Calculated properties

We ran HSE06-D3(BJ)//r²SCAN+rVV10 on the reaction O-W(NtBu)2(NMe2)* + H2O → O-W(NtBu)2(OH)* + HNMe2 (co-reactant's ligand exchange; following O-H* + W(NtBu)2(NMe2)2 → O-W(NtBu)2(NMe2)* + HNMe2; the grafted W is bonded to one O of the surface) on SiO2(101) surface (α-cristobalite) bearing 4.9 OH/nm² as single silanols (1.63 nm² surface cell) (remark: r2SCAN+rVV10 missed its lab check on barriers) and found that its energy barrier measured from the adsorbed state is 0.67 eV, its saddle-point energy relative to the separated reactants is -0.06 eV, its reverse barrier from the adsorbed products is 0.64 eV and its E_a,overall incl. desorption (largest energy increase from any state to a later one) is 0.91 eV. When the reaction RuEt(CO)2* + H2 → RuH(CO)2* + C2H6 (with further changes of bonds) on Si(100)-(2×1), with one H on each dimer atom, carrying the product of Si-H* + RuCpEt(CO)2 → Si-RuEt(CO)2* + CpH (1.18 nm² cell) is calculated with r²SCAN+rVV10 (remark: not checked against measurements; a lower path may exist; includes a rearrangement of the surface), the reaction barrier from the adsorbed state is 0.74 eV.